Calculated properties

HI on the (111) surface of rhodium precovered with 9.9 CO species per nm², cell cross-section 1.01 nm^2 / r2SCAN+rVV10//rev-vdW-DF2 (remark: the same calculation in rev-vdW-DF2 missed its lab check on clean surfaces; the layer rearranges into a higher form than its reference, and a lower one may exist; the slab's lower magnetic state isn't used) / adsorbate binding energy (negative = attractive) -0.75 eV
hydroxylated monoclinic-phase HfO$_2$ (001), bridging OH density 7.6 per nm², ordered monolayer of the aminosilane C8H21NSi (O-H* + R-SiMe2(NMe2) → O-SiMe2R* + HNMe2, R = butyl), surface density 2.53 molecules per nm², 2 in each cell / rev-vdW-DF2 (remark: not checked against measurements) / monolayer formation energy per molecule from the uncoated substrate and the vapor (negative values favorable) -0.98 eV / energy change per unit area on reaction of the gas with the uncoated surface (negative if energy is released) -2.5 eV/nm²